[RPBE] Si dangling bond bonded to two Si atoms and one O atom near the SiO2/strained Si0.75Ge0.25(001) interface, Si0.75Ge0.25 at the in-plane lattice constant of Si, 0.7 Å into the Si0.75Ge0.25 from interface 2, total charge 0, reaction: Si-H → bare Si + H on a nearby anion (remark: one path at one site in one model; the same calculation in HSE06 missed its lab check): forward activation energy = 2.98 eV, reverse reaction barrier = 0.59 eV, energy of reaction (final minus initial state) = 2.39 eV
[RPBE] near-interface Si dangling-bond defect (two Ge neighbors, one O neighbor) in HfO2/SiO2/strained Si0.75Ge0.25(001) (lattice-matched in plane to Si), 0.4 Å into the Si0.75Ge0.25 from interface 4, the lower (001) face of Si0.75Ge0.25 against SiO2, total charge 0, reaction: among the atoms of Si• + H2S, a step that breaks Hf-S and forms Si-S and Hf-H (remark: one path at one site in one model; a more direct path may be much lower; not checked against measurements): forward activation energy = 0.48 eV, reverse reaction barrier = 0.15 eV
[HSE06] regular Si-O bond near the interface of SiO2 on the polar faces of GaN, 1.3 Å into the amorphous SiO2 from interface 1, the Ga face, (0001), of GaN against SiO2, total charge 0, reaction: Si-O + HF → Si-F + H-O (remark: one path at one site in one model; not checked against measurements): forward activation energy = 1.93 eV, reverse reaction barrier = 2.22 eV, energy of reaction (final minus initial state) = -0.29 eV
[HISS] an N dangling bond (backed by two Si) near the interface of nitrided SiO2 on Si(110), 0.3 Å into the amorphous SiO2 from interface 2, total charge 0, reaction: N-H → bare N + H in a nearby bond (remark: one path at one site in one model; not checked against measurements): forward activation energy = 3.42 eV, reverse reaction barrier = 1.19 eV, energy of reaction (final minus initial state) = 2.23 eV